## (001) CuAl2 surface (I4/mcm), outer planes as cut: Cu2/Al4/Cu2/Al4 at depths of 0.0/1.2/2.4/3.7 Å, axes: 6.0 × 6.0 × 4.9 Å
RPBE//rev-vdW-DF2 results
remark: not checked against measurements
work function: 4.16 eV

## amorphous In-Ga oxide (In:Ga = 1:2), O atom (bonded to 2 In and 2 Ga; 2.90 Å from the defect) at interstitial H (charge -1; as a hydroxyl; nearest metals In at 2.6 Å, In at 2.8 Å, Ga at 2.9 Å, Ga at 3.0 Å and Ga at 3.4 Å)
r²SCAN results
remark: not checked against measurements; a learned potential made the glass; metals trap two of the electrons, and in HSE06 such forms are almost never as stable as charge +1; without the cell's charged background, about 0.2 eV higher per unit of positive charge; with the core hole its sign may differ
initial-state O 1s binding-energy shift (relative to its element's mean in the defect-free film): 0.16 eV
initial-state O 1s binding-energy shift (relative to the same atom without the defect): -0.08 eV

## splitting of cyclo[CH(SiI)CHCHCHCH] into cyclo[CH(Si)CHCHCHCH] and atomic iodine on silicon-terminated tetragonal MoSi2(112) (all species adsorbed)
optB88-vdW//rev-vdW-DF2 results
remark: not checked against measurements
reaction energy (each species adsorbed separately): 0.01 eV

## beta-Si3N4, Sb substitutional on N (Sb_N), charge +1, spin 1/2, on the N site with 3 Si at a mean 1.74 Å, about Cs symmetry, nucleus: Sb with 3 Si at 2.41 to 2.61 Å and 2 N at 2.69 Å, part of the defect and with the most spin
HSE results
remark: this charge is never the stable one; the isotropic part lacks core polarization
isotropic ¹²¹Sb hyperfine coupling a: 0.97 MHz
axial ¹²¹Sb hyperfine coupling b (A∥ = a + 2b): 366 MHz